DFT results

Compound	System	Functional	Remark	Ru 3d5/2 chemical shift referenced to the substrate's own Ru 3d5/2 line [eV]
bare (110) face of RuAl	surface Ru atom (bonded to H, 6 Al and 4 Ru; level with the adsorbate-free surface's top heavy atom; one of 2 alike) beside reacted SiH3Cl (split into SiH (on Ru), 2 × H (on Ru) and Cl (on Al and Ru)), adsorbed at an areal density of 1.00/nm²	RPBE ΔSCF on r2SCAN+rVV10 geometries	its lab check passed, but had no case like this; other products may be lower	-0.06